Simulation summary

According to HSE06, a neutral I vacancy in MnTlAsI6 (P312) (supercell size: 27 atoms, reference: pure elements) has a formation enthalpy of 1.50 eV. According to LDA, a neutral Sn-on-S antisite in TaSnSSe3 (P3m1) (24-atom cell, from the pure elements) (remark: doubtful: it includes the strain energy of another functional's geometry) has a formation enthalpy of 2.24 eV.